First-principles data

HSE06 ΔSCF on r²SCAN geometries predicts that a Ga atom (with a share of the trapped electrons; neighbours O at 1.86, 1.89 and 1.94 Å; nearest metal Ga at 2.41 Å; 3.6 Å from the defect) at an O vacancy holding one H (charge -1; as H on metal; the missing O was bonded to 4 Ga; nearest metals Ga at 1.9 Å, Ga at 2.1 Å, Ga at 2.2 Å, Ga at 2.3 Å and Ga at 3.2 Å) in amorphous Ga2O3 (remark: not checked against measurements; a learned potential made the glass; metals trap two of the electrons, and in HSE06 such forms are almost never as stable as charge +1; without the cell's charged background, about 0.2 eV higher per unit of positive charge) has a core-electron binding energy shift ΔCEBE of Ga 2p from the Ga mean in the defect-free film of -0.43 eV.